Calculated properties

- Fe3As [Pm-3m], (111) facet, 8.3 Å film: LDA net magnetization 1.3 μB per atom